First-principles data

## orthorhombic Ba1 Mg1 S2 (#59), (010)-oriented surface, 12.5 Å slab
mBEEF results
ionization potential: 4.98 eV

## CdAlAsSe (R3m), (11-20) surface, 6.2 Å film
TASK results
ionization potential: 5.61 eV

## hexagonal Cs1 I3 Ni1 (#194), (10-10)-oriented surface, 6.8 Å slab
HSEsol results
remark: not the ground state
ionization potential: 5.54 eV

## monoclinic Hf1 S4 Zr1 (#15), sheet, number of layers: 1
HSE06+D3 results
ionization potential: 7.04 eV

## InGaTe2, sheet
HSE06 results
remark: doubtful
ionization potential: 5.86 eV

## monoclinic Cd<sub>2</sub>SnO<sub>4</sub> (cadmium orthostannate) (#12), (110)-oriented surface, 12.5 Å slab
HSE06 results
ionization potential: 7.15 eV

## rhombohedral Gd1 Se2 Tl1 (#166), (11-20)-oriented surface, 6.2 Å slab
r2SCAN results
ionization potential: 4.21 eV

## monoclinic F4 Mg1 Mn1 (#15), (110)-oriented surface, 9.2 Å slab
HISS results
ionization potential: 7.98 eV

## Ba3MgGe2 (Ibam), (010) surface, 15.3 Å film
HSE06 results
ionization potential: 2.14 eV

## monoclinic Lu1 O6 Sc1 Y2 (#14), (010)-oriented surface, 10.9 Å slab
PBEsol results
ionization potential: 5.47 eV

## Rb2ZrCl4Br2 (C2/m), (010) surface, 7.2 Å film
rev-vdW-DF2 results
ionization potential: 7.09 eV

## Fr2 I6 Pt1, (111) film, thickness: approx. 13 Å, indexing: ordered cell, substitution: Rb for outermost Fr
HSE12 results
ionization potential: 6.35 eV